Relaxed structures from a DFT study of these cases:
- a Si dangling bond (backed by two Si and one Ge) with added F near the interface of nitrided SiO2 on Si0.75Ge0.25(110) strained to Si
- a Si dangling bond (backed by two Si and one Ge) near the interface of nitrided SiO2 on Si0.75Ge0.25(110) strained to Si

They can include metastable forms and reference structures, such as a clean host or a free molecule. Learned potentials proposed many of the starting structures, and made any amorphous part.

A periodic cell (FGe24H4N8O68Si131, charge -1), relaxed in r2SCAN:
236
Lattice="10.8886 0 0 0 11.5491 0 -0.7137 -0.4219 31.6983" pbc="T T T"
Si 1.344 7.774 0.507
Si 2.524 5.644 0.674
Si 7.764 1.776 0.86
Si 7.96 5.514 0.918
Si 6.688 7.493 0.894
Si 2.812 9.541 0.869
Si 6.547 11.345 0.918
Si 7.961 9.456 1.01
Si 1.24 11.349 0.974
Si 2.343 1.885 1.073
Si 6.513 3.7 1.136
Si 1.072 3.857 1.09
Ge 10.792 7.609 2.59
Si 9.322 1.783 2.705
Si 3.781 5.723 2.732
Si 9.315 5.697 2.817
Si 3.783 1.744 2.93
Si 10.597 3.76 2.937
Ge 5.308 7.538 2.854
Si 3.956 9.501 2.878
Si 9.343 9.514 2.886
Si 5.227 11.43 2.867
Si 10.719 11.416 2.873
Ge 5.098 3.741 2.987
Si 7.957 1.811 4.668
Si 2.494 5.675 4.71
Si 1.131 7.571 4.692
Si 6.625 3.748 4.817
Si 1.139 3.759 4.796
Si 7.981 5.677 4.773
Si 6.607 7.551 4.846
Ge 2.521 9.497 4.787
Ge 7.973 9.503 4.842
Si 1.09 11.409 4.842
Si 6.596 11.465 4.776
Ge 2.463 1.787 4.882
Si 3.893 5.652 6.644
Si 10.674 7.583 6.646
Ge 9.278 1.792 6.684
Si 5.294 3.766 6.747
Si 9.309 5.689 6.709
Si 5.232 7.582 6.743
Si 3.914 9.521 6.742
Si 5.281 11.426 6.739
Ge 3.909 1.825 6.827
Ge 10.698 3.762 6.764
Si 9.318 9.493 6.811
Si 10.658 11.402 6.758
Ge 2.53 5.641 8.617
Si 1.151 7.568 8.557
Si 6.602 -0.112 8.689
Si 7.938 1.814 8.682
Si 1.151 3.709 8.736
Si 6.602 3.737 8.685
Ge 7.983 5.681 8.699
Si 6.563 7.597 8.693
Si 2.551 9.474 8.651
Si 7.927 9.508 8.719
Ge 1.147 11.432 8.702
Si 2.513 1.824 8.764
Si 9.306 1.836 10.616
Si -0.215 3.741 10.645
Ge 5.224 3.742 10.641
Si 3.871 5.701 10.6
Si 5.242 7.595 10.639
Si -0.039 7.834 10.623
F 1.054 9.304 10.612
Si 3.857 9.47 10.644
Ge 5.228 -0.131 10.674
Si 10.63 -0.093 10.668
Si 3.832 1.805 10.703
Ge 9.453 5.801 10.656
Si 9.235 9.546 10.663
Si 7.939 1.81 12.54
Si 1.167 -0.133 12.58
Si 1.138 3.683 12.568
Si 6.599 3.713 12.59
Ge 2.491 5.649 12.553
Ge 7.963 5.673 12.607
Si 6.546 7.588 12.597
Si 2.54 9.494 12.628
Si 6.573 -0.075 12.671
Si 2.516 1.778 12.661
Si 1.128 7.586 12.674
Ge 7.926 9.518 12.659
Ge 9.283 1.804 14.51
Si -0.238 3.748 14.465
Si 5.241 3.67 14.495
Ge 3.935 5.65 14.51
Si 5.257 7.643 14.544
Si 3.913 9.568 14.543
Ge -0.173 -0.148 14.552
Si 3.862 1.774 14.626
Si 9.322 5.662 14.576
Si -0.228 7.579 14.584
Si 9.315 9.491 14.626
Si 5.29 -0.102 14.664
Si 1.1 3.73 16.356
Si 6.537 3.689 16.416
Si 2.495 5.597 16.386
Ge 1.276 7.624 16.438
Si 6.667 7.66 16.43
Si 2.418 1.82 16.519
Ge 7.94 1.792 16.547
Ge 7.909 5.637 16.519
Si 2.589 9.599 16.475
Si 1.103 -0.132 16.568
Si 8.075 9.518 16.64
Si 6.595 -0.19 16.682
Si 3.918 5.647 18.195
Si 5.221 7.569 18.223
Si 5.209 3.723 18.313
Si -0.155 3.782 18.306
Si 9.433 5.705 18.33
Si 3.744 1.79 18.45
Si -0.011 7.513 18.391
Si -0.245 -0.07 18.544
Si 9.352 1.877 18.461
Si 3.802 9.389 18.476
Si 5.083 -0.098 18.561
Si 9.474 9.388 18.613
O 0.972 3.983 19.518
O 6.33 4.011 19.532
H 8.498 1.94 19.682
O 3.197 5.859 19.667
O 5.967 7.454 19.691
O 2.752 8.914 19.68
O 0.73 0.215 19.846
O 9.053 5.942 19.949
N 0.65 7.098 20.004
O 8.621 9.048 19.997
O 5.638 0.42 20.089
N 3.162 1.428 20.122
Si 1.853 8.077 20.762
Si 1.667 1.051 20.853
Si 10.282 6.345 20.97
Si 4.622 1.299 21.05
Si 1.057 3.917 21.14
Si 6.002 4.048 21.125
Si 3.446 5.691 21.259
Si 5.92 7.143 21.269
O 4.963 2.85 21.359
O 0.893 2.344 21.495
Si 8.545 8.465 21.514
N 5.191 5.556 21.552
O 1.109 9.247 21.619
O 2.517 4.425 21.675
N -0.219 4.881 21.815
O 7.423 7.328 21.762
O 7.343 3.582 21.93
N 2.819 7.168 21.928
O 9.836 7.575 21.944
O 2.017 0.127 22.122
O 5.14 8.31 22.094
O 8.3 9.764 22.423
O 4.676 0.652 22.526
O 8.239 0.913 22.546
Si 1.718 10.232 22.736
Si 7.809 2.436 23.006
Si 3.809 8.136 22.998
O 3.086 9.554 23.28
Si 10.019 4.5 23.376
Si 8.046 11.037 23.357
O 9.186 3.097 23.582
Si 5.514 0.768 23.905
O 6.481 2.117 23.949
O 8.994 5.654 23.864
O 0.669 10.433 23.915
O 6.539 11.055 23.966
O 0.489 4.469 24.274
O 4.239 7.574 24.462
O 9.059 10.886 24.599
O 6.76 6.852 24.722
O 4.413 0.688 25.102
Si -0.331 10.639 25.132
Si 8.171 6.172 25.161
Si 5.344 6.985 25.493
Si 0.935 5.199 25.637
O 0.8 6.835 25.59
O 4.839 5.524 25.911
O 9.057 7.323 25.868
O 0.064 0.421 25.969
O 2.404 4.654 26.052
H 7.89 5.059 26.076
O -0.197 9.322 26.074
Si -0.356 7.734 26.352
Si 4.136 -0.067 26.508
O 4.952 10.108 26.497
O -0.231 4.778 26.684
Si 3.841 4.69 26.835
O 5.567 7.741 26.922
O 2.606 11.082 26.915
O 4.644 3.29 27.041
Si -0.427 0.818 27.457
O 8.974 0.177 27.598
Si 5.625 9.189 27.633
O 4.74 0.811 27.714
O -0.434 2.399 27.697
O 7.145 9.702 27.836
O -0.255 7.449 27.942
Si -0.174 3.948 28.053
Si 4.847 2.296 28.31
O 3.597 5.329 28.308
Si 1.898 10.747 28.352
O 0.617 0.159 28.515
O 1.494 9.201 28.596
Si 8.209 10.673 28.559
O 1.286 4.177 28.684
O 9.623 4.553 29.078
O 4.816 9.231 29.064
O 6.205 2.29 29.186
Si 0.708 7.885 29.162
O 9.348 9.732 29.21
O 3.633 2.697 29.279
Si 2.337 5.227 29.335
O 1.786 6.728 29.445
O 2.97 11.062 29.539
O 7.444 -0.005 29.682
O 8.608 2.394 29.965
Si 7.266 1.531 30.185
Si 4.007 10.018 30.252
Si 9.142 3.838 30.448
H 2.706 0.978 30.727
N -0.099 8.032 30.686
Si 9.679 9.348 30.744
Si 3.432 3.1 30.835
N 2.656 4.651 30.916
O 8.089 4.799 31.205
O 3.127 9.069 31.235
O 4.982 10.9 31.183
N 2.617 1.736 31.397
O -0.495 3.496 31.383
H 5.082 7.111 31.397
O 8.286 8.944 31.43
O -0.561 10.669 31.437
O 4.886 3.34 31.474

A periodic cell (FGe24H4N8O68Si131, charge -1), relaxed in r2SCAN:
236
Lattice="10.8886 0 0 0 11.5491 0 -0.7137 -0.4219 31.6983" pbc="T T T"
Si 1.358 7.768 0.515
Si 2.535 5.637 0.674
Si 2.834 9.534 0.847
Si 7.778 1.771 0.853
Si 7.978 5.503 0.915
Si 6.714 7.485 0.879
Si 6.567 11.336 0.913
Si 7.981 9.449 1.009
Si 1.258 11.341 0.974
Si 2.361 1.876 1.07
Si 6.528 3.693 1.132
Si 1.088 3.844 1.086
Ge 10.803 7.595 2.606
Si 9.333 1.776 2.701
Si 3.806 5.721 2.724
Si 9.331 5.684 2.813
Ge 5.335 7.532 2.833
Si 3.986 9.493 2.834
Si 3.813 1.73 2.918
Si 10.615 3.748 2.933
Si 9.36 9.507 2.888
Si 5.253 11.419 2.856
Si 10.733 11.411 2.872
Ge 5.116 3.734 2.985
Si 7.971 1.807 4.664
Si 2.526 5.675 4.704
Si 1.157 7.565 4.702
Ge 2.556 9.482 4.725
Si 1.197 3.746 4.764
Si 6.639 3.745 4.822
Si 8.001 5.672 4.768
Si 6.617 7.543 4.836
Ge 7.983 9.5 4.84
Si 1.124 11.39 4.826
Si 6.604 11.464 4.776
Ge 2.5 1.765 4.869
Si 3.914 5.659 6.643
Ge 9.336 1.809 6.652
Ge -0.121 3.755 6.723
Si 9.381 5.666 6.667
Si 5.254 7.584 6.74
Si 10.702 7.59 6.673
Si 3.913 9.508 6.709
Si 10.687 11.398 6.746
Ge 3.94 1.806 6.82
Si 5.304 3.762 6.754
Si 9.346 9.495 6.802
Si 5.307 11.399 6.752
Si 8.004 1.817 8.641
Ge 2.54 5.671 8.63
Ge 8.021 5.652 8.613
Si 1.14 7.606 8.64
Si 2.517 9.482 8.58
Si 6.67 -0.101 8.669
Si 1.177 3.716 8.723
Si 6.634 3.72 8.677
Si 6.635 7.583 8.655
Si 7.982 9.507 8.713
Ge 1.161 11.431 8.709
Si 2.538 1.823 8.759
Si 4.603 9.503 9.559
Ge 5.299 -0.066 10.644
Si 9.314 1.807 10.613
Si -0.177 3.696 10.647
Ge 5.227 3.753 10.625
Si 3.895 5.73 10.597
Ge 9.374 5.673 10.647
Si -0.169 7.645 10.629
Si 5.323 7.554 10.571
Si 9.324 9.52 10.648
Si -0.219 -0.115 10.672
Si 3.846 1.81 10.696
F 3.36 9.361 11.708
Si 7.934 1.799 12.544
Ge 2.491 5.701 12.537
Si 1.113 -0.075 12.622
Si 1.155 3.708 12.577
Si 6.584 3.7 12.581
Ge 7.918 5.682 12.628
Si 6.521 7.621 12.575
Ge 7.954 9.52 12.636
Si 6.568 -0.087 12.674
Si 2.529 1.794 12.66
Si 1.03 7.597 12.664
Si 2.323 9.517 12.939
Ge 9.258 1.833 14.527
Si 5.223 3.68 14.488
Si -0.241 3.76 14.47
Ge 3.917 5.668 14.511
Si 5.233 7.662 14.541
Ge -0.224 -0.128 14.592
Si 3.852 1.777 14.633
Si 9.288 5.655 14.591
Si -0.292 7.581 14.6
Si 9.277 9.502 14.642
Si 5.272 -0.106 14.669
Si 3.864 9.573 14.698
Si 1.09 3.741 16.364
Si 6.501 3.7 16.423
Si 2.485 5.608 16.397
Ge 1.243 7.621 16.444
Si 6.64 7.672 16.434
Si 2.407 1.828 16.529
Ge 7.876 5.642 16.532
Si 1.072 -0.109 16.595
Ge 7.91 1.809 16.56
Si 2.535 9.606 16.59
Si 6.573 -0.183 16.693
Si 8.049 9.525 16.658
Si 3.898 5.659 18.214
Si 5.206 7.577 18.238
Si 5.184 3.731 18.327
Si -0.172 3.788 18.311
Si 9.407 5.707 18.343
Si -0.037 7.512 18.405
Si 3.729 1.794 18.462
Si 9.321 1.892 18.476
Si 3.79 9.396 18.542
Si -0.279 -0.056 18.564
Si 5.074 -0.089 18.579
Si 9.455 9.393 18.627
O 0.956 3.982 19.523
O 6.314 4.012 19.539
H 8.468 1.971 19.696
O 3.178 5.873 19.685
O 5.972 7.444 19.693
O 2.76 8.915 19.754
O 0.712 0.216 19.855
O 9.032 5.934 19.964
N 0.631 7.098 20.014
O 8.606 9.046 20.011
O 5.633 0.437 20.1
N 3.149 1.427 20.132
Si 1.83 8.066 20.797
Si 1.653 1.047 20.863
Si 10.265 6.338 20.981
Si 4.609 1.305 21.063
Si 1.045 3.912 21.146
Si 5.991 4.05 21.135
Si 3.43 5.688 21.276
Si 5.906 7.144 21.274
O 4.947 2.857 21.37
O 0.879 2.34 21.502
Si 8.533 8.465 21.53
N 5.178 5.558 21.56
O 1.078 9.234 21.647
O 2.508 4.413 21.677
N -0.229 4.876 21.821
O 7.403 7.337 21.78
O 7.334 3.581 21.933
N 2.792 7.152 21.961
O 9.819 7.566 21.955
O 2.008 0.116 22.123
O 5.109 8.311 22.08
O 8.303 9.767 22.438
O 4.665 0.654 22.535
O 8.236 0.914 22.552
Si 1.703 10.228 22.75
Si 7.803 2.437 23.012
Si 3.794 8.131 23.01
O 3.07 9.548 23.291
Si 10.018 4.497 23.387
Si 8.043 11.041 23.369
O 9.18 3.097 23.589
Si 5.507 0.769 23.912
O 8.998 5.653 23.873
O 0.656 10.444 23.924
O 6.475 2.118 23.953
O 6.532 11.056 23.967
O 0.493 4.466 24.276
O 4.245 7.575 24.466
O 9.051 10.894 24.615
O 6.765 6.849 24.719
O 4.408 0.689 25.106
Si -0.338 10.642 25.147
Si 8.173 6.171 25.17
Si 5.351 6.982 25.494
Si 0.941 5.2 25.638
O 0.8 6.836 25.587
O 4.847 5.52 25.907
O 9.057 7.321 25.878
O 0.069 0.423 25.977
O 2.412 4.659 26.048
H 7.889 5.058 26.084
O -0.202 9.321 26.08
Si -0.354 7.732 26.359
Si 4.141 -0.072 26.511
O 4.965 10.108 26.49
O -0.224 4.778 26.684
Si 3.85 4.686 26.833
O 5.58 7.74 26.919
O 2.612 11.074 26.913
O 4.651 3.285 27.035
Si -0.417 0.82 27.467
O 8.985 0.179 27.605
Si 5.641 9.19 27.625
O 4.747 0.807 27.714
O -0.421 2.401 27.698
O 7.162 9.7 27.826
O -0.245 7.444 27.946
Si -0.16 3.949 28.055
Si 4.857 2.293 28.307
O 3.612 5.327 28.305
Si 1.907 10.743 28.354
O 0.63 0.161 28.521
O 1.499 9.199 28.593
Si 8.22 10.67 28.561
O 1.302 4.177 28.678
O 9.639 4.552 29.081
O 4.833 9.23 29.053
O 6.217 2.288 29.18
Si 0.72 7.881 29.165
O 9.361 9.729 29.21
O 3.645 2.698 29.275
Si 2.352 5.225 29.335
O 1.8 6.726 29.44
O 2.987 11.061 29.531
O 7.449 -0.01 29.68
O 8.622 2.386 29.951
Si 7.278 1.528 30.181
Si 4.02 10.01 30.241
Si 9.16 3.826 30.445
H 2.72 0.974 30.719
N -0.086 8.026 30.689
Si 9.695 9.345 30.744
Si 3.444 3.097 30.832
N 2.668 4.648 30.914
O 8.108 4.785 31.204
O 3.126 9.049 31.196
O 4.992 10.883 31.183
N 2.629 1.731 31.39
O -0.476 3.477 31.375
H 5.115 7.105 31.377
O 8.303 8.941 31.427
O -0.543 10.666 31.434
O 4.897 3.336 31.473

A periodic cell (FGe24H4N8O68Si131, net moment 1 μB), relaxed in r2SCAN:
236
Lattice="10.8886 0 0 0 11.5491 0 -0.7137 -0.4219 31.6983" pbc="T T T"
Si 1.347 7.775 0.497
Si 2.526 5.644 0.666
Si 7.767 1.776 0.855
Si 7.958 5.514 0.911
Si 6.686 7.493 0.887
Si 2.814 9.543 0.863
Si 6.548 11.348 0.912
Si 7.958 9.455 1.003
Si 1.239 11.349 0.967
Si 2.338 1.886 1.063
Si 6.514 3.697 1.132
Si 1.071 3.86 1.084
Ge 10.793 7.608 2.58
Si 9.32 1.782 2.7
Si 3.781 5.723 2.726
Si 9.317 5.697 2.809
Ge 5.307 7.537 2.847
Si 3.779 1.745 2.924
Si 10.596 3.757 2.933
Si 3.956 9.502 2.874
Si 9.342 9.513 2.88
Si 5.226 11.43 2.862
Si 10.718 11.414 2.868
Ge 5.096 3.738 2.982
Si 7.957 1.807 4.663
Si 2.494 5.673 4.702
Si 1.128 7.571 4.681
Si 6.621 3.747 4.811
Si 1.136 3.76 4.79
Si 7.98 5.672 4.762
Si 6.606 7.552 4.838
Ge 2.521 9.493 4.78
Ge 7.974 9.5 4.836
Si 1.088 11.408 4.837
Si 6.593 11.465 4.771
Ge 2.462 1.783 4.878
Si 3.888 5.653 6.636
Si 10.674 7.575 6.637
Ge 9.275 1.791 6.68
Si 5.292 3.762 6.742
Si 9.303 5.689 6.7
Si 5.233 7.576 6.737
Si 3.911 9.521 6.736
Si 5.282 11.42 6.735
Ge 3.905 1.825 6.823
Ge 10.697 3.755 6.76
Si 9.315 9.492 6.807
Si 10.658 11.396 6.756
Ge 2.532 5.634 8.612
Si 1.145 7.568 8.552
Si 2.552 9.466 8.645
Ge 1.141 -0.115 8.702
Si 6.596 -0.11 8.688
Si 7.939 1.808 8.68
Si 1.145 3.712 8.732
Si 6.596 3.737 8.68
Ge 7.983 5.673 8.694
Si 6.558 7.599 8.69
Si 7.929 9.5 8.717
Si 2.515 1.816 8.763
Si 9.299 1.838 10.614
Si -0.214 3.735 10.643
Ge 5.227 3.733 10.64
Si 3.866 5.701 10.598
Si 5.242 7.587 10.64
Si -0.034 7.825 10.622
F 1.049 9.291 10.612
Si 3.846 9.472 10.645
Ge 5.229 -0.141 10.676
Si 10.629 -0.097 10.669
Si 3.826 1.807 10.705
Ge 9.445 5.805 10.654
Si 9.229 9.55 10.665
Si 7.94 1.805 12.543
Si 1.161 -0.131 12.583
Si 1.133 3.685 12.568
Si 6.593 3.715 12.594
Ge 2.495 5.641 12.553
Ge 7.966 5.665 12.608
Si 6.543 7.589 12.598
Si 2.54 9.488 12.635
Si 6.569 -0.073 12.674
Si 2.515 1.772 12.664
Si 1.126 7.585 12.678
Ge 7.928 9.511 12.662
Ge 9.279 1.805 14.515
Si -0.238 3.742 14.47
Si 5.239 3.664 14.5
Ge 3.931 5.651 14.516
Si 3.913 9.568 14.547
Ge -0.173 -0.153 14.557
Si 3.857 1.774 14.63
Si 9.318 5.662 14.583
Si -0.225 7.572 14.59
Si 5.26 7.637 14.55
Si 9.313 9.491 14.632
Si 5.292 -0.106 14.669
Si 1.098 3.729 16.362
Si 6.535 3.689 16.419
Si 2.494 5.593 16.392
Ge 1.276 7.625 16.445
Si 6.667 7.661 16.436
Si 2.419 1.817 16.527
Ge 7.908 5.634 16.526
Si 2.591 9.596 16.478
Si 1.101 -0.131 16.573
Ge 7.941 1.789 16.554
Si 8.077 9.515 16.646
Si 6.593 -0.189 16.687
Si 3.918 5.647 18.201
Si 5.223 7.57 18.23
Si 5.213 3.722 18.32
Si -0.154 3.78 18.315
Si 9.434 5.706 18.337
Si -0.009 7.511 18.4
Si 3.743 1.793 18.459
Si 9.351 1.876 18.469
Si 3.8 9.39 18.482
Si -0.245 -0.072 18.553
Si 5.082 -0.098 18.569
Si 9.475 9.387 18.622
O 0.973 3.985 19.52
O 6.334 4.017 19.532
H 8.49 1.936 19.684
O 3.197 5.854 19.669
O 5.968 7.458 19.693
O 2.749 8.91 19.677
O 0.734 0.217 19.845
O 9.054 5.942 19.951
N 0.65 7.098 20.007
O 8.621 9.044 19.999
O 5.64 0.425 20.087
N 3.165 1.426 20.123
Si 1.853 8.077 20.77
Si 1.669 1.051 20.859
Si 10.282 6.345 20.977
Si 4.625 1.301 21.056
Si 1.058 3.918 21.147
Si 6.006 4.051 21.13
Si 3.447 5.691 21.264
Si 5.92 7.146 21.275
O 4.962 2.855 21.35
O 0.893 2.344 21.493
Si 8.545 8.468 21.521
N 5.193 5.558 21.552
O 1.11 9.251 21.618
O 2.519 4.425 21.676
N -0.22 4.88 21.816
O 7.425 7.329 21.762
O 7.346 3.58 21.929
N 2.821 7.17 21.929
O 9.838 7.578 21.946
O 2.022 0.126 22.123
O 5.138 8.314 22.092
O 8.3 9.77 22.422
O 4.68 0.655 22.529
O 8.241 0.914 22.549
Si 1.718 10.234 22.741
Si 7.811 2.437 23.012
Si 3.811 8.138 23.004
O 3.086 9.554 23.282
Si 10.02 4.502 23.382
Si 8.047 11.04 23.363
O 9.188 3.099 23.585
Si 5.515 0.771 23.911
O 8.997 5.657 23.864
O 0.666 10.438 23.914
O 6.481 2.12 23.951
O 6.539 11.057 23.968
O 0.495 4.471 24.271
O 4.242 7.573 24.463
O 9.059 10.883 24.604
O 6.764 6.855 24.722
O 4.412 0.691 25.103
Si -0.33 10.641 25.137
Si 8.175 6.176 25.164
Si 5.349 6.985 25.495
Si 0.941 5.201 25.635
O 0.806 6.837 25.586
O 4.844 5.523 25.91
O 9.062 7.327 25.868
O 0.064 0.425 25.971
O 2.407 4.655 26.052
H 7.894 5.062 26.079
O -0.19 9.324 26.078
Si -0.349 7.735 26.35
Si 4.136 -0.066 26.509
O 4.948 10.107 26.495
O -0.227 4.781 26.68
Si 3.846 4.69 26.832
O 5.569 7.741 26.924
O 2.605 11.088 26.917
O 4.648 3.29 27.04
Si -0.427 0.823 27.459
O 8.974 0.183 27.601
Si 5.625 9.191 27.63
O 4.744 0.809 27.716
O -0.434 2.404 27.699
O 7.144 9.707 27.834
O -0.245 7.447 27.94
Si -0.174 3.954 28.049
Si 4.85 2.295 28.306
O 3.6 5.329 28.306
Si 1.897 10.753 28.353
O 0.615 0.164 28.519
O 1.497 9.207 28.601
Si 8.209 10.675 28.556
O 1.282 4.185 28.688
O 9.621 4.559 29.073
O 4.819 9.234 29.065
O 6.206 2.291 29.189
Si 0.715 7.887 29.158
O 9.347 9.73 29.207
O 3.635 2.697 29.276
Si 2.34 5.231 29.331
O 1.794 6.734 29.455
O 2.969 11.067 29.542
O 7.449 -0.006 29.688
O 8.611 2.396 29.967
Si 7.27 1.532 30.178
Si 4.009 10.022 30.247
Si 9.139 3.845 30.44
H 2.704 0.979 30.722
N -0.097 8.032 30.684
Si 9.678 9.346 30.738
Si 3.432 3.1 30.829
N 2.659 4.652 30.915
O 8.082 4.803 31.2
O 3.133 9.073 31.238
O 4.981 10.906 31.183
N 2.617 1.736 31.394
O -0.501 3.511 31.385
H 5.075 7.108 31.395
O 8.288 8.939 31.431
O -0.565 10.666 31.438
O 4.884 3.338 31.477

A periodic cell (FGe24H4N8O68Si131, charge -1), relaxed in r2SCAN:
236
Lattice="10.8886 0 0 0 11.5491 0 -0.7137 -0.4219 31.6983" pbc="T T T"
Si 1.341 7.772 0.51
Si 2.521 5.643 0.674
Si 7.762 1.775 0.859
Si 7.96 5.511 0.919
Si 6.689 7.491 0.895
Si 2.811 9.539 0.864
Si 6.547 11.343 0.919
Si 7.96 9.454 1.01
Si 1.238 11.348 0.975
Si 2.339 1.884 1.073
Si 6.511 3.699 1.136
Si 1.069 3.856 1.091
Ge 10.791 7.605 2.601
Si 9.318 1.783 2.707
Si 3.778 5.723 2.731
Si 9.312 5.694 2.821
Si 3.783 1.742 2.927
Si 10.596 3.758 2.941
Ge 5.308 7.534 2.855
Si 3.958 9.498 2.868
Si 9.342 9.511 2.886
Si 5.225 11.429 2.865
Si 10.716 11.416 2.875
Ge 5.094 3.741 2.986
Si 7.947 1.811 4.667
Si 2.498 5.674 4.713
Si 1.128 7.565 4.708
Si 6.615 3.748 4.821
Si 1.146 3.753 4.795
Si 7.975 5.675 4.775
Ge 2.518 9.492 4.769
Ge 7.965 9.505 4.837
Si 1.095 11.408 4.84
Si 6.589 11.464 4.777
Ge 2.472 1.783 4.883
Si 6.6 7.553 4.852
Ge 9.272 1.786 6.679
Si 3.886 5.652 6.654
Si 9.323 5.679 6.696
Si 10.67 7.586 6.669
Si 3.907 9.525 6.719
Si 10.652 11.402 6.749
Ge 3.91 1.812 6.835
Ge 10.702 3.748 6.761
Si 5.287 3.76 6.755
Si 5.231 7.583 6.758
Si 9.319 9.494 6.795
Si 5.293 11.417 6.754
Ge 2.527 5.67 8.633
Si 1.133 7.632 8.606
Si 2.531 9.539 8.605
Ge 1.143 -0.091 8.691
Si 7.939 1.78 8.681
Si 1.168 3.72 8.724
Si 6.601 3.701 8.689
Ge 7.968 5.652 8.659
Si 6.605 7.602 8.689
Si 7.967 9.513 8.72
Si 6.588 11.411 8.727
Si 2.528 1.833 8.782
Si 9.312 1.792 10.616
Si -0.182 3.69 10.645
Ge 5.226 3.701 10.64
Si 3.917 5.677 10.602
Si -0.182 7.639 10.618
Si 5.324 7.565 10.639
F 2.611 7.781 10.624
Si 3.716 9.275 10.641
Si -0.212 -0.124 10.671
Si 3.866 1.752 10.705
Ge 9.366 5.67 10.656
Si 9.314 9.513 10.658
Ge 5.149 11.286 10.676
Si 7.942 1.778 12.543
Ge 2.49 5.67 12.54
Si 1.165 -0.106 12.598
Si 6.561 -0.101 12.632
Si 2.532 1.788 12.649
Si 1.154 3.692 12.583
Si 6.6 3.679 12.585
Ge 7.948 5.647 12.648
Si 1.112 7.647 12.618
Si 6.59 7.596 12.599
Ge 7.972 9.525 12.654
Si 2.52 9.554 12.668
Ge 9.276 1.8 14.518
Si -0.235 3.736 14.471
Si 5.238 3.665 14.488
Ge 3.93 5.65 14.501
Si 5.258 7.645 14.528
Ge -0.18 -0.145 14.563
Si 5.304 -0.11 14.649
Si 3.867 1.763 14.62
Si 9.338 5.656 14.589
Si -0.232 7.586 14.554
Si 9.317 9.493 14.64
Si 3.908 9.572 14.563
Si 1.11 3.726 16.356
Si 6.53 3.69 16.413
Si 2.5 5.598 16.384
Ge 1.27 7.619 16.419
Si 6.66 7.664 16.423
Si 2.427 1.815 16.518
Ge 7.903 5.638 16.516
Si 2.585 9.593 16.489
Si 1.108 -0.131 16.571
Ge 7.932 1.793 16.551
Si 8.069 9.52 16.645
Si 6.589 -0.191 16.682
Si 3.916 5.648 18.196
Si 5.222 7.568 18.223
Si 5.206 3.724 18.313
Si -0.153 3.781 18.301
Si 9.43 5.704 18.326
Si -0.013 7.51 18.381
Si -0.247 -0.07 18.543
Si 3.746 1.789 18.451
Si 9.35 1.877 18.46
Si 3.803 9.387 18.483
Si 5.082 -0.099 18.563
Si 9.475 9.387 18.611
O 0.97 3.983 19.517
O 6.33 4.01 19.531
H 8.501 1.944 19.684
O 3.195 5.861 19.667
O 5.973 7.45 19.687
O 2.754 8.914 19.689
O 0.729 0.214 19.844
O 9.052 5.937 19.946
N 0.648 7.098 19.997
O 8.624 9.046 19.996
O 5.638 0.418 20.09
N 3.162 1.427 20.122
Si 1.85 8.074 20.763
Si 1.666 1.049 20.852
Si 10.282 6.343 20.965
Si 4.621 1.298 21.051
Si 1.057 3.915 21.139
Si 6.002 4.047 21.124
Si 3.444 5.689 21.259
Si 5.92 7.141 21.266
O 4.964 2.849 21.359
O 0.892 2.342 21.494
Si 8.546 8.464 21.513
N 5.191 5.555 21.55
O 1.104 9.243 21.62
O 2.517 4.422 21.673
N -0.218 4.88 21.813
O 7.421 7.329 21.762
O 7.343 3.581 21.928
N 2.815 7.165 21.93
O 9.836 7.571 21.941
O 2.016 0.124 22.12
O 5.135 8.308 22.087
O 8.303 9.763 22.422
O 4.675 0.652 22.527
O 8.24 0.912 22.545
Si 1.716 10.23 22.735
Si 7.81 2.435 23.005
Si 3.807 8.134 22.996
O 3.085 9.552 23.278
Si 10.019 4.5 23.374
Si 8.046 11.036 23.356
O 9.187 3.097 23.58
Si 5.514 0.767 23.905
O 6.482 2.116 23.948
O 8.995 5.654 23.862
O 0.67 10.434 23.916
O 6.539 11.054 23.963
O 0.489 4.47 24.273
O 4.24 7.573 24.459
O 9.059 10.885 24.599
O 6.76 6.85 24.721
O 4.414 0.688 25.102
Si -0.331 10.638 25.132
Si 8.171 6.171 25.16
Si 5.344 6.984 25.492
Si 0.934 5.199 25.636
O 0.799 6.835 25.591
O 4.838 5.524 25.911
O 9.056 7.322 25.868
O 0.063 0.421 25.969
O 2.402 4.654 26.052
H 7.891 5.057 26.075
O -0.198 9.321 26.074
Si -0.357 7.734 26.353
Si 4.136 -0.068 26.508
O 4.953 10.109 26.496
O -0.232 4.778 26.683
Si 3.84 4.69 26.835
O 5.567 7.741 26.92
O 2.606 11.079 26.914
O 4.643 3.29 27.041
Si -0.428 0.817 27.457
O 8.974 0.177 27.599
Si 5.625 9.189 27.631
O 4.738 0.81 27.714
O -0.435 2.399 27.697
O 7.146 9.701 27.836
O -0.256 7.449 27.943
Si -0.175 3.948 28.053
Si 4.845 2.295 28.31
O 3.596 5.328 28.308
Si 1.898 10.746 28.352
O 0.617 0.16 28.515
O 1.492 9.201 28.597
Si 8.208 10.673 28.56
O 1.284 4.177 28.684
O 9.622 4.553 29.078
O 4.816 9.231 29.062
O 6.203 2.29 29.187
Si 0.706 7.885 29.163
O 9.348 9.732 29.211
O 3.631 2.697 29.279
Si 2.335 5.226 29.335
O 1.784 6.728 29.445
O 2.971 11.062 29.538
O 7.443 -0.005 29.682
O 8.606 2.394 29.964
Si 7.265 1.531 30.185
Si 4.006 10.016 30.25
Si 9.141 3.838 30.447
H 2.702 0.978 30.726
N -0.101 8.03 30.687
Si 9.677 9.346 30.745
Si 3.429 3.099 30.834
N 2.653 4.65 30.916
O 8.088 4.798 31.206
O 3.122 9.066 31.229
O 4.981 10.896 31.184
N 2.614 1.736 31.396
O -0.496 3.495 31.383
H 5.08 7.109 31.401
O 8.283 8.942 31.428
O -0.564 10.667 31.44
O 4.883 3.339 31.475
